{"compound": "MnGaSe3", "space_group": "Cmc21", "method": "r2SCAN+rVV10", "E_f [eV/atom]": -0.72}
{"compound": "GdAgSi", "space_group": "P-62m", "method": "r2SCAN", "E_f [eV/atom]": -0.59}
{"compound": "C17H12BrFN2O2", "space_group": "No. 2", "method": "r2SCAN+rVV10", "E_f [eV/atom]": -0.18}
{"compound": "Cs2AgPu3O12", "space_group": "No. 166", "method": "r2SCAN+U", "E_f [eV/atom]": -2.13}
{"compound": "ZnGe14Si17", "space_group": "Pm", "method": "r2SCAN", "E_f [eV/atom]": 0.05}
{"compound": "Ho6Co2Ga", "space_group": "No. 71", "method": "r2SCAN", "E_f [eV/atom]": -0.27}
{"compound": "CaY4S6", "space_group": "No. 63", "method": "r2SCAN", "E_f [eV/atom]": -2.36}
{"compound": "BaPdAuZn", "space_group": "R3m", "method": "r2SCAN", "E_f [eV/atom]": -0.62}
{"compound": "RaTi(PO4)2", "space_group": "No. 12", "method": "r2SCAN", "E_f [eV/atom]": -2.96}
{"compound": "Pd2AuZn9", "space_group": "No. 123", "method": "r2SCAN", "E_f [eV/atom]": -0.28}
{"compound": "Mg3HfNi8", "space_group": "No. 160", "method": "r2SCAN", "E_f [eV/atom]": -0.27}
{"compound": "Sr3Al4Sn2", "space_group": "P-62m", "method": "r2SCAN", "E_f [eV/atom]": -0.39}